With HSE06 hybrid DFT, we obtain for sodium niobium oxide (NaNbO3) in Pm-3m (at 8 GPa) a calculated band gap of 3.11 eV. As measured, NaNbO3 (cubic perovskite, Pm-3m) at ambient pressure has a band gap of 3.29 eV. With DFT (PBEsol), we obtain for SbNiF6 in R-3 a refractive index at 589 nm of 1.030, an extinction coefficient at 589 nm of 1.788, a refractive index at 193 nm of 1.484 and an extinction coefficient at 193 nm of 0.541. With r2SCAN meta-GGA, we obtain for Nb2InO6 in C2/m (at 4 GPa) a volume of 12.9 Å³/atom. Calculations on SnAuSb in P2_13 with PET-MAD-S 1.6 (machine-learned potential) yield a volume of 24.9 Å³/atom. Calculations on C11H8BrN3O in P-1 (at 4 GPa) with rVV10 yield a hole mass (harmonic mean over directions) of 1.770 m_e. With r2SCAN meta-GGA, we obtain for GaZnNi4N2 in P-6m2 an energy of formation of 0.14 eV/atom. With r2SCAN meta-GGA, we obtain for Zn2Mg2SeTe3 in P3m1 a volume of 29.3 Å³/atom. Calculations on Zn2Pd3NiCa4 in C2 with DFT (PBEsol) yield a volume of 20.1 Å³/atom. Calculations on Mo8W2Nb in C2/m with HSE03 yield a volume of 15.7 Å³/atom. Calculations on GaCo2Ge in Fm-3m (+1.5% uniaxial strain along [111]) with DFT (PBEsol) yield a volume of 11.7 Å³/atom. With HSE06 hybrid DFT, we obtain for SnCaN2 in P4/nmm (on the lattice of CaZrN2) a mean distance to the nearest neighbour of 2.111 Å and a mean distance from the Sn site to its 5 nearest neighbours of 2.132 Å. Calculations on CrCs4Se4 in I-42m with optB88-vdW yield a largest spin moment on one atom of 1.939 μB. With r2SCAN meta-GGA, we obtain for In3Au4Y2 in P-3m1 (on the lattice of Y2Ni4In3) a density of states within about 0.2 eV of the Fermi level of 0.291 states/eV per atom. With r2SCAN+SOC, we obtain for WTiNb2C4 in P3m1 a density of states within about 0.2 eV of the Fermi level of 0.514 states/eV per atom. Calculations on SrMg2Sb2O8 in R-3 (+1.5% biaxial strain in the (0001) plane) with DFT (PBEsol) yield a mean electron mass of 0.33 m_e. Calculations on SnNiCu2 in P4/mmm (-4.5% uniaxial strain along [110]) with CHGNet 0.3.0 (machine-learned potential) yield a lowest optical phonon at the zone centre (negative if imaginary) of 50.98 cm⁻¹. Calculations on γ-Nb4N3 in I4/mmm (-0.75% uniaxial strain along [110]) with r2SCAN meta-GGA yield a density of states within about 0.2 eV of the Fermi level of 0.363 states/eV per atom, an energy relative to the unstrained cell of 0.896 meV/atom and a uniaxial stress, positive in tension of -3.063 GPa. With r2SCAN meta-GGA, we obtain for LuScSi in I4/mmm (-3% biaxial strain in the (001) plane) a lattice constant a of 4.035 Å, a lattice constant c of 15.27 Å, a density of 6.624 g/cm³, a mean distance to the nearest neighbour of 2.866 Å, a shortest distance from Sc to its first shell of neighbours of 2.848 Å and a longest distance from Sc to its first shell of neighbours of 2.853 Å. With DFT (PBEsol), we obtain for Ga2BN3 in Imm2 (at 10 GPa) a lowest optical phonon at the zone centre (negative if imaginary) of 178.1 cm⁻¹. Calculations on RhGe4 in P3_121 with PBEsol+DMFT yield a calculated band gap of 0.00 eV. Experimentally, it has a band gap of 0 eV (hexagonal, a metal, no gap). With HSE06 hybrid DFT, we obtain for Al2InNSb2 in Cm a calculated band gap of 0.00 eV. With r2SCAN+rVV10, we obtain for C6H18Cr2N12 in R-3 (at 1 GPa) a volume of 9.5 Å³/atom. Calculations on ZrGeSiN4 in Imma (+1% biaxial strain in the (001) plane, other dimensions held) with r2SCAN meta-GGA yield a mean electron mass of 0.37 m_e. With PET-OMAD-S (machine-learned potential), we obtain for CaNa2Ge in Fm-3m an energy of formation of -0.10 eV/atom.